| Compound | Symmetry | System | Method | Result |
|---|---|---|---|---|
| ZnSiN2 | I-42d | -1% (110) biaxial strain | PBEsol | static permittivity 9.5 |
| Pt6AuAs | Fm-3m | with the lattice vectors of Pt6AuSb | PET-OMat-S (machine-learned potential) | lowest optical phonon at the zone centre (negative if imaginary) -109.2 cm⁻¹ |
| Ag2PbBr4 | C2/m | +1.5% (010) biaxial strain | HSE06 | theoretical smallest direct gap 3.642 eV |
| RhAgCu2 | Pmm2 | - | HSE06 | density of states within about 0.2 eV of the Fermi level 0.482 states/eV per atom; mean Fermi velocity 5.283 10⁵ m/s |
| MgZnPbSnS4 | P2/m | +1.2% uniaxial strain along [010] | PBEsol | lowest optical phonon at the zone centre (negative if imaginary) 40.70 cm⁻¹ |
| Au2ZnSiTe4 | I-4 | - | HSE06 | volume 29.3 Å³/atom |
| Pt2ZnCu5 | I4/mmm | - | PBEsol | lowest optical phonon at the zone centre (negative if imaginary) 76.31 cm⁻¹; resistivity from phonons at 300 K (in the basal plane) 3.378 μΩ cm; resistivity from phonons at 300 K (along c) 4.227 μΩ cm; electron-phonon coupling constant λ 0.101; electrons' mean free path at 300 K 37.03 nm |
| RbN3 | P4/mmm | on the lattice of CsN3 | DD-RSH-CAM | theoretical smallest direct gap 7.295 eV |
| SnGe5N8 | F-43m | +0.8% (001) biaxial strain | PBEsol | volume 10.6 Å³/atom |
| HgCd4SeTe4 | R3m | +1.5% biaxial strain in the (0001) plane | r²SCAN | volume 34.6 Å³/atom |
| BaLaS2F | P4/nmm | -0.5% (100) biaxial strain | r2SCAN+D4 | energy relative to the unstrained cell 0.396 meV/atom; mean in-plane stress, positive in tension -0.493 GPa |
| Ce3GaO | Pm-3m | - | PBEsol+SOC | net moment 0.24 μB/atom |
| Ga2Al5P7 | R3m | - | PBEsol | transverse speed of sound in a polycrystal 4.080 km/s; elastic Debye temperature 494.8 K |
| ZrTi2AgN | P4/mmm | -1% uniaxial strain along [110] | r²SCAN | density of states within about 0.2 eV of the Fermi level 0.799 states/eV per atom; energy relative to the unstrained cell 1.181 meV/atom; uniaxial stress, positive in tension -2.408 GPa |
| CdAsO2Cl | P21/m | on the lattice of CdSbO2Cl | r2SCAN+D4 | lowest optical phonon at the zone centre (negative if imaginary) -262.5 cm⁻¹; mean electronic relative permittivity 4.031; long-wavelength refractive index (mean over directions) 2.008 |
| Ga2Se2Te | I4_1md | -3% [001] uniaxial strain, lateral dimensions fixed | PBEsol | energy relative to the unstrained cell 3.322 meV/atom; uniaxial stress, positive in tension -1.294 GPa |
| CdN6 | C2 | [100] axis strained uniaxially by -2.4% | r²SCAN | volume 14.1 Å³/atom |
| L21 MnCo2Sn | - | - | PBEsol | lowest optical phonon at the zone centre (negative if imaginary) 208.8 cm⁻¹ |
| ZnIn3AsTe4 | P1 | - | PBEsol | hole mass (harmonic mean over directions) 0.159 m_e; shear modulus (Hill average) 18.24 GPa; Young's modulus (Hill average) 46.01 GPa; Poisson's ratio (Hill average) 0.261; longitudinal speed of sound in a polycrystal 3.121 km/s |
| Zr3SiSe | Cmcm | - | HISS | volume 20.4 Å³/atom |
| YScAs2 | R-3m | with the lattice vectors of YScSb2 | PBEsol | theoretical band gap 0.00 eV |
| Sn3S4Se2 | C2/m | - | B3LYP | theoretical band gap 1.94 eV |
| TiV | P2_1/m | - | LDA | density of states within about 0.2 eV of the Fermi level 1.652 states/eV per atom; mean Fermi velocity 2.222 10⁵ m/s |
| ScPd2In2 | P-3m1 | - | SCAN+rVV10 | density of states within about 0.2 eV of the Fermi level 0.316 states/eV per atom |